Relaxed structures from a DFT study of Ar at the Σ17 (410)[001] symmetric tilt grain boundary in fcc Cu

They can include metastable forms and reference structures, such as a clean host or a free molecule. Learned potentials proposed many of the starting structures, and made any amorphous part.

A slab (ArCu161), relaxed in r2SCAN with the first 27 atoms held:
162
Lattice="5.3635 -7.3714 0 5.3635 7.3714 0 0 0 35.94" pbc="T T F"
Cu 3.577 -2.036 16.774
Cu 7.152 -2.036 16.774
Cu 5.364 5.335 16.774
Cu 1.789 -0.191 17.088
Cu 5.364 -0.191 17.088
Cu 8.94 -0.191 17.088
Cu 5.364 -5.777 17.466
Cu 3.577 1.594 17.466
Cu 7.152 1.594 17.466
Cu 3.577 -4.198 18.611
Cu 7.152 -4.198 18.611
Cu 1.789 -2.352 18.621
Cu 5.364 -2.352 18.621
Cu 8.94 -2.352 18.621
Cu 3.577 -0.542 18.62
Cu 7.152 -0.542 18.62
Cu 5.364 3.173 18.611
Cu 5.364 6.829 18.62
Cu 5.364 -5.769 19.77
Cu 3.577 1.602 19.77
Cu 7.152 1.602 19.77
Cu 1.789 -0.186 20.148
Cu 5.364 -0.186 20.148
Cu 8.94 -0.186 20.148
Cu 3.577 -2.028 20.471
Cu 7.152 -2.028 20.471
Cu 5.364 5.343 20.471
Ar 5.36 -2.681 4.313
Cu 5.373 -6.665 6.484
Cu 3.596 0.71 6.492
Cu 7.15 0.711 6.492
Cu 1.802 2.387 6.882
Cu 5.373 2.407 6.873
Cu 8.943 2.387 6.881
Cu 3.582 4.119 7.276
Cu 7.163 4.12 7.276
Cu 5.372 5.839 7.628
Cu 3.576 -1.513 7.653
Cu 7.173 -1.511 7.655
Cu 1.789 0.188 8.039
Cu 8.956 0.19 8.041
Cu 5.374 0.192 8.057
Cu 5.372 -5.372 8.521
Cu 3.577 1.985 8.541
Cu 7.169 1.984 8.541
Cu 3.617 -3.642 8.933
Cu 7.128 -3.64 8.931
Cu 5.373 3.724 8.963
Cu 5.374 -1.939 9.345
Cu 1.806 -1.924 9.37
Cu 8.945 -1.923 9.37
Cu 3.59 -0.194 9.808
Cu 7.156 -0.195 9.809
Cu 5.375 7.17 9.809
Cu 1.792 1.534 10.246
Cu 8.955 1.533 10.247
Cu 5.372 1.541 10.252
Cu 5.375 -4.101 10.67
Cu 3.578 3.271 10.686
Cu 7.169 3.27 10.686
Cu 3.592 -2.371 11.107
Cu 7.156 -2.371 11.107
Cu 5.373 4.999 11.112
Cu 1.799 -0.638 11.542
Cu 5.372 -0.637 11.541
Cu 8.946 -0.638 11.543
Cu 5.371 -6.272 11.991
Cu 3.582 1.102 11.988
Cu 7.159 1.103 11.989
Cu 3.587 -4.54 12.422
Cu 7.154 -4.54 12.422
Cu 5.371 2.834 12.427
Cu 5.37 -2.814 12.841
Cu 3.579 4.559 12.842
Cu 7.16 4.559 12.843
Cu 3.582 -1.081 13.272
Cu 7.154 -1.08 13.272
Cu 5.368 6.29 13.272
Cu 1.792 0.661 13.716
Cu 5.367 0.662 13.717
Cu 8.943 0.661 13.715
Cu 5.367 -4.963 14.175
Cu 3.578 2.411 14.173
Cu 7.157 2.41 14.172
Cu 3.579 -3.241 14.591
Cu 7.153 -3.241 14.591
Cu 5.367 4.132 14.592
Cu 1.792 -1.539 15.007
Cu 5.366 -1.539 15.007
Cu 8.94 -1.539 15.007
Cu 5.366 -7.167 15.417
Cu 3.578 0.206 15.417
Cu 7.153 0.205 15.417
Cu 1.79 2.017 15.879
Cu 5.365 2.017 15.876
Cu 8.94 2.018 15.88
Cu 5.365 -3.648 16.421
Cu 3.578 3.723 16.419
Cu 7.152 3.723 16.419
Cu 5.364 -3.642 20.82
Cu 3.576 3.73 20.82
Cu 7.152 3.73 20.82
Cu 1.789 2.025 21.355
Cu 5.365 2.025 21.355
Cu 8.941 2.025 21.355
Cu 5.364 -7.159 21.819
Cu 3.577 0.213 21.818
Cu 7.153 0.213 21.819
Cu 1.789 -1.532 22.236
Cu 5.365 -1.532 22.235
Cu 8.941 -1.532 22.236
Cu 3.576 -3.234 22.648
Cu 7.152 -3.234 22.647
Cu 5.365 4.138 22.648
Cu 5.365 -4.95 23.062
Cu 3.578 2.421 23.062
Cu 7.153 2.421 23.062
Cu 1.791 0.673 23.513
Cu 5.367 0.673 23.513
Cu 8.942 0.673 23.513
Cu 3.58 -1.072 23.966
Cu 7.155 -1.072 23.966
Cu 5.367 6.299 23.967
Cu 5.369 -2.805 24.402
Cu 3.581 4.567 24.403
Cu 7.157 4.567 24.403
Cu 3.582 -4.526 24.815
Cu 7.158 -4.526 24.815
Cu 5.37 2.846 24.815
Cu 5.37 -6.253 25.242
Cu 3.582 1.118 25.242
Cu 7.158 1.118 25.242
Cu 1.795 -0.625 25.691
Cu 5.37 -0.625 25.691
Cu 8.946 -0.625 25.69
Cu 3.583 -2.361 26.14
Cu 7.158 -2.361 26.14
Cu 5.37 5.011 26.14
Cu 5.371 -4.079 26.572
Cu 3.583 3.292 26.572
Cu 7.158 3.292 26.572
Cu 1.794 1.574 26.98
Cu 5.37 1.574 26.98
Cu 8.945 1.574 26.98
Cu 3.582 -0.178 27.396
Cu 7.157 -0.178 27.396
Cu 5.37 7.194 27.396
Cu 1.794 -1.97 27.902
Cu 5.37 -1.97 27.902
Cu 8.945 -1.97 27.902
Cu 3.583 -3.679 28.322
Cu 7.158 -3.679 28.322
Cu 5.37 3.692 28.321
Cu 5.369 -5.403 28.678
Cu 3.581 1.968 28.678
Cu 7.157 1.968 28.678
Cu 1.794 0.254 29.067
Cu 5.37 0.255 29.067
Cu 8.946 0.255 29.067
Cu 3.582 -1.431 29.455
Cu 7.157 -1.432 29.455
Cu 5.369 5.94 29.454

A slab (ArCu162), relaxed in r2SCAN with the first 27 atoms held:
163
Lattice="5.3635 -7.3714 0 5.3635 7.3714 0 0 0 35.94" pbc="T T F"
Cu 3.577 -2.036 16.774
Cu 7.152 -2.036 16.774
Cu 5.364 5.335 16.774
Cu 1.789 -0.191 17.088
Cu 5.364 -0.191 17.088
Cu 8.94 -0.191 17.088
Cu 5.364 -5.777 17.466
Cu 3.577 1.594 17.466
Cu 7.152 1.594 17.466
Cu 3.577 -4.198 18.611
Cu 7.152 -4.198 18.611
Cu 1.789 -2.352 18.621
Cu 5.364 -2.352 18.621
Cu 8.94 -2.352 18.621
Cu 3.577 -0.542 18.62
Cu 7.152 -0.542 18.62
Cu 5.364 3.173 18.611
Cu 5.364 6.829 18.62
Cu 5.364 -5.769 19.77
Cu 3.577 1.602 19.77
Cu 7.152 1.602 19.77
Cu 1.789 -0.186 20.148
Cu 5.364 -0.186 20.148
Cu 8.94 -0.186 20.148
Cu 3.577 -2.028 20.471
Cu 7.152 -2.028 20.471
Cu 5.364 5.343 20.471
Ar 3.617 -0.378 3.575
Cu 5.372 -6.651 6.476
Cu 3.585 0.722 6.465
Cu 7.162 0.72 6.475
Cu 1.795 2.409 6.862
Cu 5.376 2.409 6.862
Cu 8.949 2.408 6.862
Cu 5.372 -3.243 7.258
Cu 3.585 4.126 7.256
Cu 7.161 4.128 7.257
Cu 3.585 -1.518 7.623
Cu 7.161 -1.518 7.618
Cu 5.374 5.853 7.618
Cu 1.798 0.188 8.033
Cu 5.372 0.188 8.032
Cu 8.948 0.187 8.034
Cu 5.373 -5.396 8.532
Cu 3.585 1.973 8.526
Cu 7.161 1.976 8.532
Cu 3.585 -3.643 8.949
Cu 7.161 -3.642 8.948
Cu 5.373 3.729 8.948
Cu 1.798 -1.917 9.368
Cu 5.375 -1.917 9.368
Cu 8.95 -1.918 9.367
Cu 3.586 -0.196 9.807
Cu 7.161 -0.197 9.806
Cu 5.373 7.175 9.806
Cu 1.798 1.532 10.245
Cu 5.373 1.532 10.246
Cu 8.949 1.532 10.246
Cu 5.374 -4.103 10.679
Cu 3.586 3.267 10.677
Cu 7.161 3.269 10.679
Cu 3.585 -2.37 11.111
Cu 7.161 -2.37 11.111
Cu 5.373 5.001 11.111
Cu 1.796 -0.637 11.544
Cu 5.372 -0.637 11.544
Cu 8.947 -0.637 11.544
Cu 5.37 -6.271 11.99
Cu 3.582 1.1 11.99
Cu 7.158 1.1 11.99
Cu 3.582 -4.541 12.421
Cu 7.158 -4.541 12.421
Cu 5.37 2.831 12.422
Cu 5.369 -2.813 12.842
Cu 3.581 4.558 12.841
Cu 7.157 4.558 12.842
Cu 3.58 -1.082 13.274
Cu 7.156 -1.082 13.274
Cu 5.368 6.29 13.274
Cu 1.792 0.662 13.716
Cu 5.367 0.662 13.716
Cu 8.943 0.662 13.716
Cu 5.367 -4.961 14.172
Cu 3.579 2.41 14.171
Cu 7.155 2.411 14.172
Cu 3.578 -3.241 14.591
Cu 7.154 -3.241 14.591
Cu 5.366 4.13 14.591
Cu 1.79 -1.539 15.008
Cu 5.366 -1.539 15.008
Cu 8.942 -1.539 15.007
Cu 5.366 -7.165 15.417
Cu 3.578 0.206 15.417
Cu 7.154 0.206 15.417
Cu 1.79 2.017 15.878
Cu 5.365 2.017 15.878
Cu 8.941 2.017 15.879
Cu 5.365 -3.649 16.42
Cu 3.577 3.722 16.419
Cu 7.153 3.723 16.42
Cu 5.364 -3.642 20.821
Cu 3.576 3.73 20.821
Cu 7.152 3.73 20.821
Cu 1.789 2.025 21.355
Cu 5.365 2.025 21.355
Cu 8.941 2.025 21.355
Cu 5.365 -7.158 21.819
Cu 3.577 0.213 21.819
Cu 7.153 0.213 21.819
Cu 1.789 -1.532 22.236
Cu 5.365 -1.532 22.236
Cu 8.94 -1.532 22.236
Cu 3.576 -3.233 22.648
Cu 7.152 -3.233 22.648
Cu 5.364 4.138 22.648
Cu 5.365 -4.95 23.063
Cu 3.577 2.421 23.063
Cu 7.153 2.421 23.063
Cu 1.791 0.674 23.514
Cu 5.366 0.674 23.514
Cu 8.942 0.674 23.514
Cu 3.579 -1.072 23.967
Cu 7.155 -1.072 23.967
Cu 5.367 6.3 23.967
Cu 5.368 -2.804 24.403
Cu 3.58 4.567 24.403
Cu 7.156 4.567 24.403
Cu 3.582 -4.525 24.815
Cu 7.157 -4.525 24.815
Cu 5.369 2.847 24.815
Cu 5.37 -6.252 25.242
Cu 3.582 1.119 25.242
Cu 7.157 1.119 25.242
Cu 1.794 -0.624 25.691
Cu 5.37 -0.624 25.691
Cu 8.945 -0.624 25.691
Cu 3.582 -2.36 26.14
Cu 7.158 -2.36 26.14
Cu 5.37 5.011 26.14
Cu 5.37 -4.078 26.572
Cu 3.583 3.293 26.573
Cu 7.158 3.293 26.573
Cu 1.794 1.575 26.98
Cu 5.369 1.575 26.98
Cu 8.945 1.575 26.98
Cu 3.582 -0.177 27.397
Cu 7.157 -0.177 27.397
Cu 5.369 7.195 27.397
Cu 1.794 -1.969 27.903
Cu 5.369 -1.969 27.903
Cu 8.945 -1.969 27.902
Cu 3.582 -3.678 28.322
Cu 7.158 -3.678 28.322
Cu 5.37 3.693 28.322
Cu 5.369 -5.402 28.678
Cu 3.581 1.969 28.678
Cu 7.157 1.969 28.678
Cu 1.794 0.255 29.067
Cu 5.37 0.255 29.067
Cu 8.945 0.256 29.067
Cu 3.581 -1.431 29.455
Cu 7.157 -1.431 29.455
Cu 5.369 5.941 29.455

A slab (ArCu162), relaxed in r2SCAN with the first 27 atoms held:
163
Lattice="5.3635 -7.3714 0 5.3635 7.3714 0 0 0 35.94" pbc="T T F"
Cu 3.577 -2.036 16.774
Cu 7.152 -2.036 16.774
Cu 5.364 5.335 16.774
Cu 1.789 -0.191 17.088
Cu 5.364 -0.191 17.088
Cu 8.94 -0.191 17.088
Cu 5.364 -5.777 17.466
Cu 3.577 1.594 17.466
Cu 7.152 1.594 17.466
Cu 3.577 -4.198 18.611
Cu 7.152 -4.198 18.611
Cu 1.789 -2.352 18.621
Cu 5.364 -2.352 18.621
Cu 8.94 -2.352 18.621
Cu 3.577 -0.542 18.62
Cu 7.152 -0.542 18.62
Cu 5.364 3.173 18.611
Cu 5.364 6.829 18.62
Cu 5.364 -5.769 19.77
Cu 3.577 1.602 19.77
Cu 7.152 1.602 19.77
Cu 1.789 -0.186 20.148
Cu 5.364 -0.186 20.148
Cu 8.94 -0.186 20.148
Cu 3.577 -2.028 20.471
Cu 7.152 -2.028 20.471
Cu 5.364 5.343 20.471
Ar 5.086 -1.909 3.805
Cu 5.374 -6.65 6.473
Cu 3.586 0.721 6.473
Cu 7.162 0.721 6.474
Cu 1.798 2.409 6.861
Cu 5.374 2.409 6.861
Cu 8.949 2.408 6.861
Cu 5.373 -3.243 7.256
Cu 3.586 4.129 7.256
Cu 7.161 4.128 7.257
Cu 3.585 -1.517 7.621
Cu 7.163 -1.517 7.62
Cu 5.374 5.854 7.618
Cu 1.798 0.189 8.033
Cu 5.373 0.189 8.034
Cu 8.949 0.189 8.033
Cu 5.373 -5.395 8.53
Cu 3.586 1.977 8.531
Cu 7.161 1.977 8.531
Cu 3.586 -3.641 8.947
Cu 7.162 -3.641 8.947
Cu 5.374 3.73 8.948
Cu 1.799 -1.916 9.368
Cu 5.375 -1.916 9.367
Cu 8.951 -1.916 9.367
Cu 3.586 -0.195 9.807
Cu 7.162 -0.195 9.806
Cu 5.374 7.176 9.806
Cu 1.798 1.533 10.245
Cu 5.374 1.534 10.246
Cu 8.949 1.533 10.245
Cu 5.374 -4.102 10.679
Cu 3.586 3.27 10.678
Cu 7.162 3.27 10.679
Cu 3.586 -2.369 11.111
Cu 7.161 -2.369 11.11
Cu 5.373 5.002 11.111
Cu 1.796 -0.636 11.544
Cu 5.372 -0.636 11.544
Cu 8.948 -0.636 11.544
Cu 5.371 -6.27 11.99
Cu 3.583 1.101 11.99
Cu 7.158 1.101 11.99
Cu 3.583 -4.54 12.421
Cu 7.158 -4.54 12.421
Cu 5.37 2.832 12.421
Cu 5.369 -2.812 12.842
Cu 3.581 4.559 12.842
Cu 7.157 4.559 12.842
Cu 3.58 -1.081 13.274
Cu 7.156 -1.081 13.274
Cu 5.368 6.29 13.274
Cu 1.792 0.662 13.716
Cu 5.367 0.662 13.716
Cu 8.943 0.663 13.716
Cu 5.367 -4.96 14.172
Cu 3.58 2.411 14.172
Cu 7.155 2.411 14.172
Cu 3.579 -3.241 14.591
Cu 7.154 -3.241 14.591
Cu 5.366 4.131 14.591
Cu 1.791 -1.538 15.008
Cu 5.366 -1.538 15.008
Cu 8.942 -1.538 15.007
Cu 5.366 -7.165 15.417
Cu 3.578 0.206 15.417
Cu 7.154 0.206 15.417
Cu 1.79 2.018 15.879
Cu 5.365 2.017 15.878
Cu 8.941 2.018 15.879
Cu 5.365 -3.649 16.42
Cu 3.577 3.723 16.42
Cu 7.153 3.723 16.42
Cu 5.364 -3.642 20.821
Cu 3.576 3.729 20.821
Cu 7.152 3.73 20.821
Cu 1.789 2.025 21.355
Cu 5.365 2.025 21.355
Cu 8.94 2.025 21.355
Cu 5.365 -7.158 21.819
Cu 3.577 0.213 21.819
Cu 7.153 0.213 21.819
Cu 1.789 -1.532 22.236
Cu 5.365 -1.532 22.236
Cu 8.94 -1.532 22.236
Cu 3.576 -3.234 22.648
Cu 7.152 -3.234 22.648
Cu 5.364 4.138 22.648
Cu 5.365 -4.95 23.063
Cu 3.577 2.421 23.063
Cu 7.153 2.421 23.063
Cu 1.791 0.673 23.514
Cu 5.366 0.673 23.514
Cu 8.942 0.673 23.514
Cu 3.579 -1.072 23.967
Cu 7.155 -1.072 23.967
Cu 5.367 6.299 23.967
Cu 5.368 -2.804 24.403
Cu 3.581 4.567 24.403
Cu 7.156 4.567 24.403
Cu 3.582 -4.525 24.815
Cu 7.157 -4.525 24.815
Cu 5.369 2.846 24.815
Cu 5.37 -6.253 25.242
Cu 3.582 1.119 25.242
Cu 7.157 1.119 25.242
Cu 1.794 -0.624 25.691
Cu 5.37 -0.624 25.691
Cu 8.945 -0.624 25.691
Cu 3.582 -2.36 26.14
Cu 7.158 -2.36 26.14
Cu 5.37 5.011 26.14
Cu 5.37 -4.079 26.572
Cu 3.583 3.292 26.572
Cu 7.158 3.292 26.572
Cu 1.794 1.574 26.98
Cu 5.369 1.574 26.98
Cu 8.945 1.574 26.98
Cu 3.582 -0.177 27.396
Cu 7.157 -0.177 27.396
Cu 5.369 7.194 27.396
Cu 1.794 -1.97 27.902
Cu 5.369 -1.97 27.902
Cu 8.945 -1.97 27.902
Cu 3.582 -3.679 28.322
Cu 7.158 -3.678 28.322
Cu 5.37 3.693 28.322
Cu 5.369 -5.403 28.678
Cu 3.581 1.969 28.678
Cu 7.157 1.969 28.678
Cu 1.794 0.255 29.067
Cu 5.37 0.255 29.067
Cu 8.945 0.255 29.067
Cu 3.582 -1.431 29.455
Cu 7.157 -1.431 29.455
Cu 5.369 5.94 29.455

A slab (ArCu161), relaxed in r2SCAN with the first 27 atoms held:
162
Lattice="5.3635 -7.3714 0 5.3635 7.3714 0 0 0 35.94" pbc="T T F"
Cu 3.577 -2.036 16.774
Cu 7.152 -2.036 16.774
Cu 5.364 5.335 16.774
Cu 1.789 -0.191 17.088
Cu 5.364 -0.191 17.088
Cu 8.94 -0.191 17.088
Cu 5.364 -5.777 17.466
Cu 3.577 1.594 17.466
Cu 7.152 1.594 17.466
Cu 3.577 -4.198 18.611
Cu 7.152 -4.198 18.611
Cu 1.789 -2.352 18.621
Cu 5.364 -2.352 18.621
Cu 8.94 -2.352 18.621
Cu 3.577 -0.542 18.62
Cu 7.152 -0.542 18.62
Cu 5.364 3.173 18.611
Cu 5.364 6.829 18.62
Cu 5.364 -5.769 19.77
Cu 3.577 1.602 19.77
Cu 7.152 1.602 19.77
Cu 1.789 -0.186 20.148
Cu 5.364 -0.186 20.148
Cu 8.94 -0.186 20.148
Cu 3.577 -2.028 20.471
Cu 7.152 -2.028 20.471
Cu 5.364 5.343 20.471
Cu 5.373 -6.651 6.474
Cu 3.586 0.721 6.474
Cu 7.162 0.72 6.474
Cu 1.798 2.408 6.862
Cu 5.374 2.408 6.862
Cu 8.95 2.408 6.862
Cu 5.373 -3.244 7.256
Cu 3.585 4.127 7.257
Cu 7.161 4.127 7.257
Cu 3.586 -1.518 7.618
Cu 7.162 -1.518 7.618
Cu 5.374 5.853 7.619
Cu 1.797 0.188 8.033
Cu 5.374 0.187 8.033
Cu 8.949 0.188 8.033
Cu 5.373 -5.395 8.531
Cu 3.585 1.976 8.531
Cu 7.161 1.976 8.531
Cu 3.586 -3.642 8.948
Cu 7.161 -3.642 8.948
Cu 5.374 3.73 8.948
Cu 1.799 -1.917 9.367
Cu 5.375 -1.917 9.367
Cu 8.95 -1.917 9.367
Cu 3.586 -0.196 9.806
Cu 7.161 -0.197 9.806
Cu 5.374 7.175 9.806
Cu 1.798 1.533 10.245
Cu 5.373 1.533 10.245
Cu 8.949 1.533 10.245
Cu 5.374 -4.102 10.679
Cu 3.586 3.269 10.679
Cu 7.162 3.269 10.679
Cu 3.585 -2.37 11.111
Cu 7.161 -2.37 11.111
Cu 5.374 5.002 11.111
Cu 1.796 -0.637 11.543
Cu 5.371 -0.637 11.544
Cu 8.948 -0.637 11.544
Cu 5.37 -6.271 11.99
Cu 3.583 1.1 11.99
Cu 7.158 1.1 11.99
Cu 3.583 -4.54 12.421
Cu 7.158 -4.54 12.421
Cu 5.37 2.831 12.421
Cu 5.369 -2.813 12.842
Cu 3.581 4.559 12.842
Cu 7.157 4.559 12.843
Cu 3.58 -1.081 13.274
Cu 7.156 -1.081 13.273
Cu 5.369 6.29 13.274
Cu 1.792 0.662 13.716
Cu 5.367 0.662 13.715
Cu 8.943 0.662 13.715
Cu 5.368 -4.96 14.171
Cu 3.579 2.411 14.171
Cu 7.155 2.411 14.171
Cu 3.579 -3.241 14.59
Cu 7.154 -3.241 14.591
Cu 5.366 4.131 14.59
Cu 1.79 -1.538 15.008
Cu 5.367 -1.538 15.008
Cu 8.941 -1.538 15.007
Cu 5.365 -7.165 15.417
Cu 3.578 0.206 15.417
Cu 7.154 0.206 15.417
Cu 1.79 2.017 15.878
Cu 5.365 2.017 15.877
Cu 8.941 2.017 15.878
Cu 5.365 -3.649 16.419
Cu 3.578 3.723 16.419
Cu 7.153 3.723 16.419
Cu 5.364 -3.642 20.82
Cu 3.577 3.729 20.821
Cu 7.152 3.73 20.821
Cu 1.79 2.023 21.356
Cu 5.366 2.026 21.355
Cu 8.94 2.026 21.354
Cu 5.364 -7.158 21.82
Cu 3.578 0.213 21.82
Cu 7.153 0.213 21.821
Cu 1.789 -1.53 22.235
Cu 5.366 -1.532 22.234
Cu 8.94 -1.532 22.235
Cu 3.578 -3.232 22.649
Cu 7.152 -3.234 22.644
Cu 5.363 4.14 22.648
Cu 5.365 -4.951 23.062
Cu 3.579 2.42 23.063
Cu 7.153 2.424 23.064
Cu 1.79 0.673 23.517
Cu 5.37 0.674 23.514
Cu 8.939 0.675 23.513
Cu 3.584 -1.07 23.968
Cu 7.156 -1.074 23.97
Cu 5.363 6.302 23.968
Cu 5.374 -2.803 24.402
Cu 3.576 4.568 24.403
Cu 7.157 4.572 24.398
Cu 3.583 -4.523 24.817
Cu 7.158 -4.523 24.812
Cu 5.37 2.847 24.817
Cu 5.364 -6.252 25.243
Cu 3.588 1.119 25.243
Cu 7.158 1.117 25.246
Cu 1.795 -0.625 25.691
Cu 5.381 -0.622 25.694
Cu 8.934 -0.622 25.695
Cu 3.589 -2.356 26.134
Cu 5.365 5.016 26.133
Cu 7.159 -2.352 26.156
Cu 5.367 -4.075 26.571
Cu 3.586 3.296 26.57
Cu 7.158 3.301 26.562
Cu 1.794 1.56 26.966
Cu 5.38 1.574 26.98
Cu 8.935 1.574 26.979
Cu 3.59 -0.18 27.393
Cu 5.361 7.191 27.393
Cu 7.157 -0.213 27.457
Cu 1.794 -1.971 27.886
Cu 5.405 -1.953 27.91
Cu 8.91 -1.953 27.911
Cu 3.595 -3.666 28.313
Cu 7.158 -3.698 28.27
Cu 5.357 3.706 28.313
Cu 5.375 -5.398 28.669
Cu 3.576 1.974 28.67
Cu 7.158 1.977 28.661
Cu 5.359 0.271 29.047
Cu 8.956 0.272 29.047
Cu 1.794 0.259 29.059
Cu 3.569 -1.43 29.436
Cu 5.381 5.942 29.436
Ar 7.162 -2.654 31.753

A slab (ArCu161), relaxed in r2SCAN with the first 27 atoms held:
162
Lattice="5.3635 -7.3714 0 5.3635 7.3714 0 0 0 35.94" pbc="T T F"
Cu 3.577 -2.036 16.774
Cu 7.152 -2.036 16.774
Cu 5.364 5.335 16.774
Cu 1.789 -0.191 17.088
Cu 5.364 -0.191 17.088
Cu 8.94 -0.191 17.088
Cu 5.364 -5.777 17.466
Cu 3.577 1.594 17.466
Cu 7.152 1.594 17.466
Cu 3.577 -4.198 18.611
Cu 7.152 -4.198 18.611
Cu 1.789 -2.352 18.621
Cu 5.364 -2.352 18.621
Cu 8.94 -2.352 18.621
Cu 3.577 -0.542 18.62
Cu 7.152 -0.542 18.62
Cu 5.364 3.173 18.611
Cu 5.364 6.829 18.62
Cu 5.364 -5.769 19.77
Cu 3.577 1.602 19.77
Cu 7.152 1.602 19.77
Cu 1.789 -0.186 20.148
Cu 5.364 -0.186 20.148
Cu 8.94 -0.186 20.148
Cu 3.577 -2.028 20.471
Cu 7.152 -2.028 20.471
Cu 5.364 5.343 20.471
Cu 5.373 -6.664 6.484
Cu 3.597 0.71 6.493
Cu 7.151 0.711 6.492
Cu 1.802 2.387 6.883
Cu 5.373 2.407 6.873
Cu 8.944 2.388 6.882
Cu 3.583 4.12 7.276
Cu 7.163 4.121 7.276
Cu 5.373 5.84 7.628
Cu 3.578 -1.514 7.652
Cu 7.172 -1.511 7.654
Cu 1.79 0.188 8.039
Cu 8.956 0.191 8.041
Cu 5.374 0.192 8.057
Cu 5.373 -5.372 8.521
Cu 3.577 1.985 8.541
Cu 7.169 1.984 8.541
Cu 3.618 -3.641 8.933
Cu 7.128 -3.639 8.932
Cu 5.373 3.724 8.963
Cu 5.374 -1.939 9.345
Cu 1.806 -1.924 9.37
Cu 8.945 -1.923 9.37
Cu 3.59 -0.194 9.808
Cu 7.157 -0.195 9.809
Cu 5.375 7.171 9.809
Cu 1.793 1.534 10.246
Cu 8.955 1.533 10.246
Cu 5.372 1.541 10.252
Cu 5.375 -4.101 10.67
Cu 3.579 3.271 10.686
Cu 7.169 3.271 10.686
Cu 3.592 -2.371 11.107
Cu 7.156 -2.371 11.107
Cu 5.374 5 11.112
Cu 1.799 -0.638 11.542
Cu 5.372 -0.636 11.541
Cu 8.946 -0.637 11.543
Cu 5.372 -6.271 11.991
Cu 3.582 1.102 11.988
Cu 7.159 1.103 11.989
Cu 3.587 -4.54 12.422
Cu 7.154 -4.54 12.422
Cu 5.371 2.834 12.427
Cu 5.37 -2.814 12.841
Cu 3.579 4.56 12.842
Cu 7.161 4.559 12.842
Cu 3.582 -1.081 13.272
Cu 7.154 -1.08 13.272
Cu 5.369 6.29 13.272
Cu 1.792 0.661 13.716
Cu 5.367 0.662 13.716
Cu 8.943 0.661 13.715
Cu 5.367 -4.963 14.175
Cu 3.578 2.411 14.173
Cu 7.157 2.41 14.172
Cu 3.58 -3.241 14.591
Cu 7.153 -3.241 14.591
Cu 5.367 4.132 14.591
Cu 1.792 -1.539 15.007
Cu 5.366 -1.539 15.007
Cu 8.94 -1.539 15.007
Cu 5.366 -7.167 15.417
Cu 3.578 0.206 15.417
Cu 7.153 0.205 15.417
Cu 1.791 2.017 15.879
Cu 5.365 2.017 15.876
Cu 8.94 2.018 15.88
Cu 5.365 -3.648 16.421
Cu 3.578 3.722 16.418
Cu 7.152 3.723 16.419
Cu 5.364 -3.642 20.82
Cu 3.576 3.73 20.82
Cu 7.152 3.73 20.82
Cu 1.789 2.025 21.355
Cu 5.365 2.025 21.354
Cu 8.94 2.025 21.355
Cu 5.364 -7.159 21.819
Cu 3.577 0.213 21.819
Cu 7.153 0.213 21.819
Cu 1.789 -1.532 22.236
Cu 5.364 -1.532 22.235
Cu 8.94 -1.532 22.236
Cu 3.576 -3.234 22.648
Cu 7.152 -3.234 22.647
Cu 5.364 4.138 22.648
Cu 5.365 -4.95 23.062
Cu 3.577 2.421 23.062
Cu 7.153 2.421 23.063
Cu 1.791 0.674 23.513
Cu 5.366 0.674 23.513
Cu 8.941 0.674 23.513
Cu 3.579 -1.072 23.966
Cu 7.155 -1.072 23.966
Cu 5.367 6.299 23.967
Cu 5.368 -2.804 24.402
Cu 3.58 4.567 24.403
Cu 7.156 4.567 24.403
Cu 3.581 -4.525 24.815
Cu 7.157 -4.525 24.815
Cu 5.369 2.846 24.815
Cu 5.369 -6.252 25.242
Cu 3.582 1.119 25.242
Cu 7.157 1.119 25.243
Cu 1.794 -0.624 25.691
Cu 5.37 -0.624 25.69
Cu 8.945 -0.624 25.691
Cu 3.582 -2.36 26.14
Cu 7.158 -2.36 26.139
Cu 5.37 5.011 26.14
Cu 5.37 -4.079 26.572
Cu 3.583 3.293 26.572
Cu 7.157 3.293 26.572
Cu 1.793 1.574 26.98
Cu 5.369 1.575 26.98
Cu 8.945 1.574 26.98
Cu 3.582 -0.177 27.397
Cu 7.157 -0.177 27.397
Cu 5.369 7.194 27.396
Cu 1.793 -1.97 27.902
Cu 5.369 -1.968 27.9
Cu 8.944 -1.97 27.903
Cu 3.581 -3.678 28.32
Cu 7.157 -3.678 28.32
Cu 5.369 3.693 28.322
Cu 5.369 -5.403 28.678
Cu 3.58 1.969 28.678
Cu 7.157 1.969 28.678
Cu 1.794 0.255 29.067
Cu 5.369 0.256 29.067
Cu 8.945 0.255 29.068
Cu 3.581 -1.43 29.455
Cu 7.157 -1.431 29.455
Cu 5.369 5.94 29.455
Ar 5.385 -3.418 32.209
